First-principles data

At the r²SCAN+rVV10 with the gap of HSE06, with independent particles level, Bi2SiTeO8 (P-1) shows a highest principal long-wave refractive index of 2.25 and an energy of the single oscillator that stands for its dispersion of 8.3 eV.

At the r²SCAN with the gap of HSE06, with independent particles level, Ti2AlLiO6 (R3, no. 146) shows a highest principal long-wave refractive index of 2.16 and an energy of the single oscillator that stands for its dispersion of 8.2 eV.